Calculated properties

r2SCAN predicts that an O atom (neighbours Ga at 1.83 Å (which has 4 O), Zn at 1.91 Å (4 O), Ga at 1.91 Å (5 O)) in amorphous Ga-Zn oxide (Ga:Zn = 5:1) (defect-free, quenched sample 3) (remark: not checked against measurements; a learned potential made the glass) has an initial-state contribution to the O 1s binding energy shift from the average over O atoms in the defect-free film of -0.27 eV.
r²SCAN on r²SCAN+rVV10 geometries gives a surface O atom (bonded to H and Si, and to In of the adsorbate; donating an H bond to O; 0.2 Å below the adsorbate-free surface's top heavy atom) beside intact adsorbed InCl3 on hydroxylated α-quartz SiO2(0001) (9.7 geminal OH/nm²) (coverage 0.70 × 10¹⁴ cm⁻²) a ground-state QTAIM charge of O of -1.49 e and an atoms-in-molecules (AIM) charge on O with the core vacancy present and its charge counted of -0.89 e.
r²SCAN on HSE06 geometries gives Ca on Ga's site next to Sn on Ga's site in beta-Ga2O3 (C2/m) (charge +1, spin 1/2, on the Ga site with 6 O at a mean 2.00 Å and the Ga site with 6 O at a mean 2.00 Å, about C1 symmetry, nucleus: Ga with 6 O at 1.94 to 2.08 Å, 4.38 Å from the atom with the most spin) (remark: the isotropic part lacks core polarization; in a test radical the isotropic part was over 25% off the all-electron value) a Fermi contact term for ⁶⁹Ga of -16.0 MHz and a ⁶⁹Ga anisotropic hyperfine parameter b (A∥ = a + 2b) of 0.89 MHz.
rev-vdW-DF2 on r²SCAN+rVV10 geometries predicts that one NH3 molecule in BSG dielectric containing four boron atoms per 15 silicon atoms (represented by Si30B8O72) (energetically preferred site in one glass model, centered 2.08 Å from the nearest atom of the unperturbed network, closest approach N–B at 1.64 Å) (remark: not checked against measurements; the glass is a bond-switching model) has an insertion energy (from the gas phase, negative when bound) of -1.20 eV.
r2SCAN predicts that polar orthorhombic (Pca21) HfO2 with Y on 3.12% of the cation sites and H on 1.56% of the anion sites (zero external stress, random alloy modelled by one Hf31YO63H SQS) (remark: not checked against measurements) has a unit-cell edge length a of 5.251 Å, a b lattice parameter of 5.037 Å and a unit-cell parameter c of 5.069 Å.
ωB97M-V/C-PCM//B3LYP-D4 gives OH⁻-mediated In–O bond scission in the In2O3 model cluster InF2(H2O)-OIn(OH)2(H2O) in water (3 additional explicit water molecules, 1 M etchant, hydrolysis) (remark: this method missed its lab check; the change with temperature is unreliable; the metal has fewer neighbors than in many solids, so may react far more easily than its film; the metal may hold too few waters; ωB97M-V's barriers on metals are below measured ones; forms with a further bridge, which can be much lower, were left out) a base-10 logarithm of the per-bond Eyring rate in s⁻¹ at 80 °C and an etchant concentration of 1 mol L⁻¹ of 6.8.
RPBE on r²SCAN geometries gives an extra Sb atom in amorphous Pd80Si20 (relaxed from the largest voids, mean over sites) (remark: the same calculation in r2SCAN missed its lab check; a learned potential made the glass; single hops understate the barrier to diffusion) a smallest single-jump activation barrier of 0.79 eV.
HSE06//r²SCAN+rVV10 predicts that diamond(100)-(2×1), with one H on each dimer atom, after adsorbing 2.0 HF per nm² (1.01 nm² cell) (remark: a rebuilt layer, which a real surface needn't reach; r2SCAN+rVV10 missed its lab check on level shifts) has a modification-induced vacuum level shift, measured against the potential deep inside the slab of 0.77 eV.
HSE06 gives Cu incorporated on the Zn sublattice in zinc-blende ZnS (No. 216) (spin state with total moment 1 μB for defect charge 0 and 0 μB for defect charge -1) (remark: such energies were too low in their lab check) an Eem for electron capture at q = 0 (vertical, if radiative) of 2.06 eV, a vertical absorption energy for exciting an electron from the defect at charge -1 to the conduction band of 2.59 eV, a photon energy of vertical emission on hole capture at charge -1, if radiative of 0.79 eV and a vertical absorption energy for exciting a valence band electron to the defect at charge 0 of 1.32 eV.
transition-state theory on RPBE//r²SCAN+rVV10 predicts that the ligand transfer F* + SnCl4 → Cl* + SnFCl3, which hands Cl to a top Hf atom (originally bonded to 6 F) on amorphous HfF4 (1.39 nm² cell) (remark: r2SCAN+rVV10 missed its lab check on barriers; a higher saddle may lie on the way; a lower path may exist; one site of one small amorphous model; the products lie above the transition state) has a log10 of the reaction rate per free site (s⁻¹) from the gas at 1 Torr and 150 °C of -10.0, a log10 of the reaction rate per free site (s⁻¹) from the gas at 1 Torr and 250 °C of -8.1 and a log10 of the reaction rate per free site (s⁻¹) from the gas at 1 Torr and 350 °C of -6.8.
rev-vdW-DF2 gives WSSe bilayer on the AbA BcB-to-AbA CaC sliding path, upper layer Se-W-S and lower layer S-W-Se (bottom to top) (P = 2 GPa along the layer normal, ABC notation starting at the bottom, uppercase for anion sites) (remark: not checked against measurements) an a (fixed at the monolayer value) of 3.234 Å, a change in the electrostatic potential jump, upper minus lower vacuum of 123.9 mV, a switchable P_2D (half the absolute change in vertical dipole per area) of 0.548 pC/m, a 2D stiffness coefficient C11 of a single layer of 137.3 N/m and a 2D stiffness coefficient C12 of a single layer of 26.4 N/m.
HSE06 predicts that Sr on Hf's site next to Sr on Hf's site in HfO2 (Pca21) (charge -1, spin 1/2, about C1 symmetry, nucleus: Hf with 7 O at 2.04 to 2.22 Å, 2.1 Å from the atom with the most spin) (remark: the electron may be partly the host's own) has a spin-up minus spin-down electron count in the atom's Voronoi cell of -0.012 electrons, an integrated s spin density inside the atomic PAW sphere of -0.001 electrons and a d contribution to the site's PAW-sphere spin magnetisation of -0.012 electrons.
ωB97X-D3(BJ) gives gaseous Rh(C2H5)2Cl a magnitude of the dipole moment of 5.50 D.
HSE06 predicts that Ga incorporated on the Ge sublattice in alpha-GeSe (each chemical potential set to the energy per atom of the pure element) (remark: not checked against measurements) has a formation energy (EF = Eg/2) of -0.14 eV.
ωB97M-V/C-PCM//B3LYP-D4 predicts that the breaking of the Ti-O bond in a cluster model of TiO2, Ti(OH)3-OTi(OH)3, by aqueous H2O2 along a pathway that preserves the latter's O-O bond (3 added explicit waters, c(etchant) = 1 mol/L, via initial addition of the new group to the metal) (remark: this method missed its lab check; the metal has fewer neighbors than in many solids, so may react far more easily than its film; the metal may hold too few waters; ωB97M-V's barriers on metals are below measured ones; forms with a further bridge, which can be much lower, were left out) has a ΔG‡(25 °C, largest rise from reactants or any earlier minimum) of 47.4 kJ mol⁻¹ and a base-10 logarithm of the per-bond Eyring rate in s⁻¹ at 25 °C and an etchant concentration of 1 mol L⁻¹ of 4.5.
PBEsol predicts that a single Mg adatom on Mo(110)-(2×1)-O with 0.5 ML of O in threefold hollow sites (including reactive configurations with the surface) (remark: the same calculation in r2SCAN+rVV10 missed its lab check; it reacts with the surface, and a lower structure may well be missing) has an energy released on adsorbing a free atom from vacuum (positive if exothermic) of 1.96 eV.
PBEsol gives the band of the symmetric N-H stretch of weakly hydrogen-bonded NH2 bonded to Hf and Si (the higher in wavenumber of 2 such; one mode per cell) at the reacting site after the step N-HfCl2(NH2)* + NH3 → N-HfCl(NH2)2* + HCl (earlier: HfCl4 binds at N-H and loses Cl as HCl, then NH3 replaces the grafted group's Cl with NH2, releasing HCl) on (0001) face of beta-Si3N4 carrying 6.0 NH2 sites and 6.0 NH sites per nm² (1.5 nm² surface cell) (remark: not checked against measurements; the product may have lower forms) an infrared intensity per cell for polarization perpendicular to the surface of 0.7 km/mol.
RPBE predicts that Rh on Ta's site in rock-salt TaC (Fm-3m) (remark: not checked against measurements) has a principal value of the isotropic elastic dipole tensor, P (positive = expansive) of -1.2 eV.
PBEsol on rescaled r²SCAN geometries gives an isolated [2-1-10] wire in vacuum, 0.61 nm in diameter, of Ti (No. 194) (5 atoms per unit cell) (remark: partly reconstructed from the ideal cut) a max. site magnetic moment of 1.41 μ_B, a min. on-site moment μ_min (negative if antiparallel to μ_max) of -0.07 μ_B and a signed sum of atomic magnetic moments in the 5-atom cell of 1.55 μ_B.
HSE06 predicts that Zr on Sn's site in rutile SnO2 (P42/mnm) (in its lowest form at each charge) (remark: not checked against measurements) has a lowest principal value of the force dipole tensor at defect charge q = 0 (positive when it dilates the crystal) of 2.3 eV, a P2 (q = 0), elastic dipole tensor eigenvalue with P1 ≤ P2 ≤ P3 (positive for expansion) of 3.9 eV and a highest principal component of the elastic dipole tensor, P_max (charge state 0, positive for expansion of the host) of 4.1 eV.
ωB97M-V//r²SCAN+rVV10 gives the ligand transfer F* + SiCl(CH3)3 → Cl* + SiF(CH3)3, which hands Cl to a top Zn atom (originally bonded to 5 F) on ZnF2(110) (1.65 nm² cell) (remark: r2SCAN+rVV10 missed its lab check on barriers) an activation barrier relative to the adsorbed state of 0.89 eV, a saddle-point energy relative to the separated reactants of -0.16 eV and an Ea,rev (from the adsorbed products) of 1.03 eV.
HSE06 on r²SCAN geometries gives a Zn atom (bonded to 4 O at 1.91 to 2.33 Å) in amorphous In-Ga-Zn oxide (In:Ga:Zn = 1:3:6) (defect-free, quenched sample 7) (remark: such values missed their lab check; a learned potential made the glass) a ⁶⁷Zn quadrupole coupling constant (C_Q) of 33.8 MHz.
HSE06 on r²SCAN geometries predicts that an In atom (bonded to 6 O at 2.11 to 2.28 Å) in In2O3 in the amorphous phase (defect-free, melt-quenched sample 5) (remark: such values missed their lab check, which had only other elements; a learned potential made the glass) has a ¹¹⁵In quadrupolar coupling constant C_Q of -180 MHz.
TASK on r²SCAN geometries predicts that AlP:Si (F-43m, N_Si = 7.6×10²⁰ cm⁻³, 3.12% of P sites) (neutral dopants in a periodic supercell, lattice constants fixed at the undoped r2SCAN values, -43m site symmetry, without SOC) (remark: not checked against measurements; another form is close in energy, and other methods may prefer it; its carriers are neither clearly free nor bound; the valence band edge is ill-defined) has a doping-induced shift of the lowest level of the split valence band edge (minority spin) of -0.244 eV, a minority-spin spectral weight of the lowest level of the split valence band edge of 47 %, a doping-induced shift of the second-lowest level of the split valence band edge (minority spin) of 0.415 eV and a spectral weight of the 2nd-lowest sublevel of the split VB edge for minority spin of 52 %.
PBEsol predicts that sphalerite-type Al0.75Sc0.25N with Mg and Ti occupying 8.33% and 8.33% of the cation sublattice, respectively (zero external stress, random alloy modelled by one Al28Sc12Ti4Mg4N48 SQS) (remark: not checked against measurements) has a total energy difference with respect to the wurtzite phase of 107.7 meV per formula unit.
RPBE ΔSCF on r²SCAN+rVV10 geometries predicts that a Mo atom (bonded to 6 C) of intact adsorbed Mo(CO)6 on clean Pt(111) (coverage 0.94 × 10¹⁴ cm⁻²) (remark: its lab check passed, but had no case like this; its calibration, in a metal, may not carry over; at best metastable, as a reacted form is lower; less sure for a transition metal in a compound) has a BE(Mo 3d5/2) relative to the Fermi edge with single-line experimental calibration of 227.86 eV.
rev-vdW-DF2 gives the reaction HCOOH* → HCOO* + H* on Rh(111) precovered with 9.9 F per nm² (1.01 nm² cell) (remark: this method missed its lab check on clean surfaces' barriers; the barrier may be too high, as the path starts above the reactants' lowest state; any barrier to entering the layer is left out) a transition-state level on the energy profile, with the gas-phase reactant as zero of 0.10 eV.
r2SCAN gives chlorine substituting for oxygen in amorphous indium gallium zinc oxide (In:Ga:Zn = 1:1:2) (O site originally coordinated by Ga (1.88 Å) and three Zn (2.02, 2.07 and 2.08 Å)) (remark: a learned potential made the glass; not checked against measurements; one site in one model; one of its charges may have a lower form; may include the glass's own relaxation; in a larger cell the conduction band may take its electrons) an Ec − ε(+1/−1) of -1.44 eV.
RPBE gives Nb diffusion along the Σ5 (210)[001] symmetric tilt grain boundary in fcc Ir (remark: the same calculation in r2SCAN missed its lab check; may depend on the cell's width) a migration energy of the Nb–vacancy pair on Ir sites along [1-20] of 1.83 eV.
r²SCAN ΔSCF predicts that a Ga atom (neighbours O at 1.87, 1.90, 1.90, 1.94 and 2.03 Å; nearest metal Ga at 2.88 Å) in amorphous gallium-zinc oxide (2:1 Ga:Zn) (defect-free, melt-quenched sample 8) (remark: not checked against measurements; a learned potential made the glass) has a Ga 2p core-level binding energy shift relative to the Ga average in the defect-free film of -0.31 eV.
r²SCAN+rVV10//rev-vdW-DF2 gives Si2H6* → SiH3SiH2* + H* on the Si-terminated tetragonal MoSi2(112) surface with 4.0 PF3/nm² preadsorbed (supercell area of 1.24 nm²) (remark: the same calculation in rev-vdW-DF2 missed its lab check on clean surfaces' barriers; the layer has a lower arrangement that the search missed; the surface itself rearranges; counts from the reactant's rearranged layer; the top may be too high, as its layer is in a higher form than the reactant's; the search may have missed a lower arrangement of the layer; it binds differently on the clean surface) an ETS(covered) − ETS(clean), both relative to the gas phase of -0.13 eV.
r²SCAN+rVV10//rev-vdW-DF2 gives H transfer from adsorbed HCOOH to the surface, leaving adsorbed HCOO, on Ru(0001) already bearing 1.9 MeCp ligands per square nanometer (supercell area of 1.59 nm²) (remark: the same calculation in rev-vdW-DF2 missed its lab check on clean surfaces' barriers; any barrier to entering the layer is left out) a transition-state level on the energy profile, with the gas-phase reactant as zero of -0.71 eV.